Calculated properties

PBEsol+U gives a neutral O vacancy (next to 3 Mg and 3 Ni) in Mg2NiO3 in P-3m1 (54-atom cell) a theoretical ε(lowest unoccupied) − ε(highest occupied) of 0.798 eV.
r2SCAN meta-GGA gives a neutral Ge vacancy (site 2 of 9) in Sn7Ge9 in P3m1 (48-atom cell) (remark: doubtful: the moment doesn't fit the electron count, so bands are partly filled on this k-mesh) a theoretical ε(lowest unoccupied) − ε(highest occupied) of 0.000 eV.
DFT (PBEsol) gives Ga at the Sn position in SnPtS2Se2 in C2 (x_Ga = 25%) a theoretical ε(lowest unoccupied) − ε(highest occupied) of 0.000 eV.
HSE06 hybrid DFT gives Ge substituting for Bi in BaCuBi in P63/mmc (1 in 8) a theoretical ε(lowest unoccupied) − ε(highest occupied) of 0.000 eV.
HSE06 hybrid DFT predicts that As at the Si position in WMn2Si in P4/mmm (substituted fraction x = 1/8) has a theoretical ε(lowest unoccupied) − ε(highest occupied) of 0.000 eV.
optB88-vdW gives In at the Ca position in SrCaGe in P4/nmm (substituted fraction x = 1/8) a theoretical ε(lowest unoccupied) − ε(highest occupied) of 0.000 eV.
PBEsol0 gives Be at the Sn position in ilmenite-type cadmium metastannate (substituted fraction x = 1/8) a theoretical ε(lowest unoccupied) − ε(highest occupied) of 1.717 eV, a total spin magnetic moment of the cell of 2 Bohr magnetons and a maximum atom-resolved spin moment of 0.597 Bohr magnetons.
rev-vdW-DF2 gives a neutral Pd vacancy (next to 2 S and 2 Se) in Pd2SeS3 in P2_1 (calculated in a cell of 24 atoms) a theoretical ε(lowest unoccupied) − ε(highest occupied) of 0.000 eV.
HSE06 hybrid DFT gives Pt at the Au position in Cs5AuO2Se in P4/mmm (substituted fraction x = 1/4) a theoretical ε(lowest unoccupied) − ε(highest occupied) of 1.573 eV, a total spin magnetic moment of the cell of 1 Bohr magnetons and a maximum atom-resolved spin moment of 0.554 Bohr magnetons.
HSE06 hybrid DFT gives As at the Sb position (site 1 of 5) in In2Ga4PSb5 in P3m1 (substituted fraction x = 1/20) a theoretical ε(lowest unoccupied) − ε(highest occupied) of 0.000 eV.
HSE06 hybrid DFT gives Cl at the N position in spinel germanium(IV) nitride (x_Cl = 6.25%) a theoretical ε(lowest unoccupied) − ε(highest occupied) of 0.716 eV.
DFT-LDA gives Tl at the Cd position in Cu2CdSiS2Se2 in C2 (substituted fraction x = 1/4) a theoretical ε(lowest unoccupied) − ε(highest occupied) of 0.000 eV.
HSE12s gives La2FeSnO6 in R-3 (remark: not the ground state) a theoretical ε(lowest unoccupied) − ε(highest occupied) of 3.684 eV and a maximum atom-resolved spin moment of 3.649 Bohr magnetons.
r2SCAN meta-GGA gives Hf at the Bi position in LiSn2BiSe4 in P2/m (substituted fraction x = 1/4) a theoretical ε(lowest unoccupied) − ε(highest occupied) of 0.000 eV.
SCAN gives a neutral Ge vacancy (site 3 of 8) in SnSiGe2 in P1 (calculated in a cell of 32 atoms) a theoretical ε(lowest unoccupied) − ε(highest occupied) of 0.000 eV.
HSE06 hybrid DFT predicts that Se at the Ga position in zinc-blende gallium(III) phosphide (substituted fraction x = 1/16) has a theoretical ε(lowest unoccupied) − ε(highest occupied) of 0.634 eV, a total spin magnetic moment of the cell of 1 Bohr magnetons and a maximum atom-resolved spin moment of 0.316 Bohr magnetons.
HSE06 hybrid DFT predicts that P at the Cu position in 2H-copper(I) aluminate in P6_3/mmc (substituted fraction x = 1/8) has a theoretical ε(lowest unoccupied) − ε(highest occupied) of 0.000 eV.
HSE06 hybrid DFT predicts that Ni at the Pd position in L12 Pd3Sn (substituted fraction x = 1/24) has a theoretical ε(lowest unoccupied) − ε(highest occupied) of 0.000 eV, a total spin magnetic moment of the cell of 0.005 Bohr magnetons and a maximum atom-resolved spin moment of 0.161 Bohr magnetons.
HSE06 hybrid DFT gives Sb substituting for Te in Hg2SeTe in I-42d (1 in 8) a theoretical ε(lowest unoccupied) − ε(highest occupied) of 0.000 eV.
HISS predicts that Nb3S5 in P1 has a theoretical ε(lowest unoccupied) − ε(highest occupied) of 0.023 eV.
evGW@r2SCAN predicts that Bi at the Sn position in tin(IV) sulfide in I-42d (substituted fraction x = 1/10) has a theoretical ε(lowest unoccupied) − ε(highest occupied) of 1.552 eV.
HSE06 hybrid DFT predicts that Sn substituting for Si (site 4 of 9) in Ge5Si9C2 in Pm (1 in 18) has a theoretical ε(lowest unoccupied) − ε(highest occupied) of 0.095 eV.
DFT-LDA predicts that Sb substituting for Bi in LaCu2BiO2Se2 in P4mm (1 in 4) has a theoretical ε(lowest unoccupied) − ε(highest occupied) of 0.000 eV.
r2SCAN+rVV10+SOC predicts that Y at the Sn position in zinc tin antimonide in I-42d (x_Y = 25%) has a theoretical ε(lowest unoccupied) − ε(highest occupied) of 0.000 eV.